Calculated properties

| compound | space group | method | remark | bulk over shear modulus | longitudinal sound speed [km/s] | transverse sound speed [km/s] | mean sound speed [km/s] | Debye temperature [K] | minimum lattice thermal conductivity [W/(m K)] |
|---|---|---|---|---|---|---|---|---|---|
| Ba1 Ca2 Mg1 Se4 | Cmcm, orthorhombic | r2SCAN+rVV10 | - | 2.12 | 4.26 | 2.29 | 2.56 | 251 | 0.54 |
| AgBiZnF6 | P-31c | r2SCAN | - | 4.19 | 3.21 | 1.37 | 1.54 | 185 | 0.54 |
| Na5Li3Ti2S8 | C2/c | r2SCAN | - | 1.82 | 5.03 | 2.83 | 3.15 | 341 | 0.79 |
| Zr5CuZn4 | P4/mmm | r2SCAN | metallic, and in good metals electrons carry most of the heat | 2.87 | 4.87 | 2.37 | 2.67 | 302 | 0.78 |
| Au2 Sn2 Sr1 | P2_1/m, monoclinic | r2SCAN | metallic, and in good metals electrons carry most of the heat | 4.35 | 3.09 | 1.30 | 1.47 | 149 | 0.37 |
| Mn1 Rh4 Sn3 Sr2 | P-4m2, tetragonal | r2SCAN | metallic, and in good metals electrons carry most of the heat | 3.04 | 4.30 | 2.05 | 2.31 | 247 | 0.60 |
| Cr12 Fe3 S20 | P-1, triclinic | r2SCAN | - | 1.64 | 5.98 | 3.47 | 3.85 | 446 | 1.1 |
| Sr2Ir4InGe3 | P-4m2 | r2SCAN | metallic, and in good metals electrons carry most of the heat | 2.73 | 4.25 | 2.11 | 2.37 | 262 | 0.65 |
| C6H13CdNO9 | P2_1, monoclinic | r2SCAN+rVV10 | - | 2.86 | 4.30 | 2.10 | 2.36 | 342 | 1.1 |
| Ag1 As1 O4 Zn1 | I-4, tetragonal | r2SCAN | - | 3.08 | 3.64 | 1.73 | 1.95 | 238 | 0.66 |
| TaIr2Ge2 | Pnnm | r2SCAN | metallic, and in good metals electrons carry most of the heat | 1.85 | 5.07 | 2.84 | 3.16 | 376 | 0.95 |
| Ba1 O3 Sn2 | C2, monoclinic | r2SCAN | - | 2.60 | 3.34 | 1.68 | 1.89 | 203 | 0.49 |
| C9H8Br2O3 | P2_1, monoclinic | r2SCAN+rVV10 | - | 2.20 | 3.35 | 1.78 | 1.99 | 268 | 0.79 |
| Mn1 S8 V3 | P6_3mc, hexagonal | r2SCAN | - | 1.57 | 5.54 | 3.25 | 3.61 | 408 | 0.97 |
| Ni1 O6 Sc2 Ti1 | R3, rhombohedral | r2SCAN+U | - | 2.22 | 8.21 | 4.35 | 4.86 | 654 | 1.9 |
| Eu1 P2 Ru2 | I4/mmm, tetragonal | r2SCAN | metallic, and in good metals electrons carry most of the heat | 1.50 | 4.65 | 2.76 | 3.06 | 351 | 0.84 |